Computed values

amorphous SiO2 with 4.1 OH/nm², reaction O-H* + Hf(OtBu)4 → O-Hf(OtBu)3* + tBuOH (Hf(OtBu)4 = tetrakis(tert-butoxo)hafnium) at a full inhibitor layer of bis(dimethylamino)dimethylsilane (bound by SiMe2(NMe2)2 + H* → SiC4H12N* + C2H7N; 2.1 per nm²), less one molecule per cell,, simulation cell cross-section 1.45 nm²
functional: rev-vdW-DF2//r2SCAN+rVV10
remark: not checked against measurements; crowded by its periodic images; one patch of a glass that a learned potential made; the reference layer relaxed to a lower form; the slab has a lower form
barrier height measured from the adsorbed state: 0.68 eV

bare W(110), reaction Et2S → C4H9S* + H* (by C-H scission; Et2S = diethyl sulfide), 1.13 nm² cell
functional: r2SCAN+rVV10
remark: this method missed its lab check on barriers
barrier height measured from the adsorbed state: 0.62 eV
transition-state energy relative to the separated reactants: -1.87 eV

otherwise clean Ge(001)-(2×1) surface, reaction SiH2Cl* → SiH2* + Cl* (decomposition of an adsorbed fragment; the group's Cl moves to a surface Ge atom that is three or more bonds from its site, and its Si atom bonds to a surface Ge atom that is two bonds from its site) at the two atoms of one dimer (Ge-SiH2Cl and Sn-Cl), periodic surface cell, 2.56 nm²
functional: rev-vdW-DF2//r2SCAN+rVV10
remark: r2SCAN+rVV10 missed its lab check on barriers; a higher saddle may lie on the way; a lower path may exist; a state with two lone dangling bonds may have a lower, spin-polarized form; other bonds change too
activation barrier: 1.05 eV
reverse barrier: 0.30 eV

H/Si(111) at a coverage of one H on every top-layer Si atom, etch step (*Si)SiHCl2 + HCl(g) → *SiH + SiHCl3(g) (HCl breaking the last Si-Si back bond), supercell cross-section 1.15 nm²
functional: rev-vdW-DF2//r2SCAN+rVV10
remark: r2SCAN+rVV10 missed its lab check on barriers
barrier height ΔE‡ above the adsorbed pre-reaction complex: 1.49 eV
transition-state energy relative to the separated reactants: 1.27 eV
E(TS) − E(adsorbed products): 2.03 eV
overall activation energy (maximum energy rise from any state to any later state, desorption included): 1.49 eV

amorphous TiO2 with 4.1 OH/nm², reaction Ru(PhEt)(Et-chd) → Ru(PhEt)* + Et-chd (Ru(PhEt)(Et-chd) = (1-ethyl-1,4-cyclohexadiene)(ethylbenzene)ruthenium), simulation cell cross-section 1.46 nm²
functional: optB88-vdW//r2SCAN+rVV10
remark: r2SCAN+rVV10 missed its lab check on barriers; a higher saddle may lie on the way; a lower path may exist; crowded by its periodic images; its electronic state is in doubt; may be too low, as electrons probably enter the slab's coarsely sampled conduction band; one patch of a glass that a learned potential made
barrier height measured from the adsorbed state: 1.16 eV

amorphous Al2O3 with 7.2 OH/nm², reaction O-H* + BCl3 → O-BCl2* + HCl, simulation cell cross-section 1.11 nm²
functional: rev-vdW-DF2//r2SCAN+rVV10
remark: r2SCAN+rVV10 missed its lab check on barriers; a lower path may exist; includes a surface proton's move; one patch of a glass that a learned potential made; other bonds change too; the saddle may be that of another motion; the slab has a lower form
barrier height measured from the adsorbed state: 0.71 eV

amorphous Si3N4 with 4.3 NH2 and 4.3 NH per nm², reaction N-H* + SiH3Cl → N-SiH2Cl* + H2, 1.16 nm² cell
functional: optB88-vdW//r2SCAN+rVV10
remark: r2SCAN+rVV10 missed its lab check on barriers; its edge-sharing tetrahedra may be unusually reactive; one patch of a glass that a learned potential made; other bonds change too; the slab has a lower form
barrier height measured from the adsorbed state: 1.59 eV
transition-state energy relative to the separated reactants: 0.70 eV

clean Mo(110), reaction Ru(dmpd)2 → C14H21Ru* + H* (by C-H scission; Ru(dmpd)2 = bis(2,4-dimethylpentadienyl)ruthenium), simulation cell cross-section 1.12 nm²
functional: r2SCAN+rVV10
remark: this method missed its lab check on barriers; the adsorbed molecule has a nearly broken bond
barrier height measured from the adsorbed state: 0.30 eV

otherwise H-terminated Si(001)-(2×1), reaction CH3* + H* → CH4(g) (recombinative desorption) at the two atoms of one dimer (Si-CH3 and Ge-H), periodic surface cell, 2.36 nm²
functional: ωB97M-V//r2SCAN+rVV10 with a CCSD(T) cluster correction
remark: r2SCAN+rVV10 missed its lab check on barriers; a higher saddle may lie on the way; other bonds change too; the surface rearranged as it relaxed
activation barrier: 2.83 eV
reverse activation barrier measured from the adsorbed final state: 1.32 eV

amorphous HfO2 with 6.7 OH/nm², reaction O-H* + Hf(NMe2)4 → O-Hf(NMe2)3* + HNMe2 (Hf(NMe2)4 = tetrakis(dimethylamido)hafnium), simulation cell cross-section 1.19 nm²
functional: HSE06-D3(BJ)//r2SCAN+rVV10
remark: r2SCAN+rVV10 missed its lab check on barriers; a lower path may exist; includes a rearrangement of the surface; one patch of a glass that a learned potential made
barrier height measured from the adsorbed state: 0.04 eV

bare CoSi2(111), ending in a Si-Co-Si trilayer, reaction H2 → H* + H*, 1.10 nm² cell
functional: rev-vdW-DF2//r2SCAN+rVV10
remark: r2SCAN+rVV10 missed its lab check on barriers
barrier height measured from the adsorbed state: 0.48 eV
transition-state energy relative to the separated reactants: 0.41 eV

otherwise H-covered 3C-SiC(001)-2×1, reaction C2H2(g) → C2H2* (addition to dangling bonds; one C atom bonds to each site) at the two atoms of one dimer (bare Si and bare Si), periodic surface cell, 1.52 nm²
functional: r2SCAN+rVV10
remark: this method missed its lab check on barriers; a barrierless path may exist; the saddle may be that of another motion
ΔE‡ (from the adsorbed state): 0.00 eV
transition-state energy relative to the separated reactants: -1.42 eV
reverse barrier: 2.21 eV